DFT results

When Ca on La's site next to Si on Al's site in rhombohedral LaAlO3 (space group R-3c) (charge 0, atom: Si with 6 O at 1.79 to 1.83 Å, part of the defect) is calculated with r2SCAN ΔSCF (remark: such values missed their lab check; the frozen core may make Si's shifts 10 to 20% too large), the core-level Si 2p binding-energy shift (relative to Si on Al's site at charge +1) is -0.12 eV, the initial-state part of the Si 2p shift (relative to Si on Al's site at charge +1) is -0.13 eV and the final-state (screening) part of the Si 2p shift (relative to Si on Al's site at charge +1) is 0.01 eV. We ran PBEsol ΔSCF on HSE06 geometries on a Si atom (bonded to 1 F at 1.58 Å, 2 O at 1.64 to 1.66 Å and 1 N at 1.76 Å; bonded to the added F; 2.5 Å into the amorphous Si4O5N2 from the interface) at an O vacancy with added 2 F (charge 0; 1.5 Å into the amorphous Si4O5N2 from the interface) in a stack of Si4O5N2-covered Si(001) (remark: atoms' shifts narrowly missed their lab check; one small model of the interface; the frozen core made Si's shifts 12% too large in test molecules; includes this model's interface dipole) and found that its core-level Si 2p binding-energy shift (relative to the mean line inside the Si without the defect) is 3.99 eV, its initial-state part of the Si 2p shift (relative to the mean line inside the Si without the defect) is 2.06 eV and its final-state (screening) part of the Si 2p shift (relative to the mean line inside the Si without the defect) is 1.93 eV. We ran PBEsol ΔSCF on HSE06 geometries on a Si atom (bonded to 1 N at 1.84 Å, 2 Si at 2.38 to 2.49 Å and 1 Ge at 2.53 Å; bonded to the added N; 1.8 Å into the Si0.75Ge0.25 from the Si0.75Ge0.25/SiO2 interface at the channel's upper face) at N on Si's site with added H (charge 0; 3.2 Å into the Si0.75Ge0.25 from the Si0.75Ge0.25/SiO2 interface at the channel's upper face) in a stack of HfO2/SiO2 on Si0.75Ge0.25(001) strained to Si (remark: atoms' shifts narrowly missed their lab check; one small model of the interface; the alloy is an ordered stand-in; the frozen core made Si's shifts 12% too large in test molecules) and found that its core-level Si 2p binding-energy shift (relative to the mean line inside the Si0.75Ge0.25 without the defect) is 0.86 eV, its initial-state part of the Si 2p shift (relative to the mean line inside the Si0.75Ge0.25 without the defect) is 0.70 eV and its final-state (screening) part of the Si 2p shift (relative to the mean line inside the Si0.75Ge0.25 without the defect) is 0.16 eV. When Si_Hf-Ta_Hf in HfZrO4 (HZO) (space group Pc) (polar orthorhombic phase, Hf and Zr in alternate (001) planes, charge -1, atom: Si with 3 O at 1.73 to 1.79 Å, part of the defect) is calculated with PBEsol ΔSCF on r2SCAN geometries (remark: such values missed their lab check; the frozen core may make Si's shifts 10 to 20% too large), the core-level Si 2p binding-energy shift (relative to Si on Hf's site at charge 0) is -2.52 eV.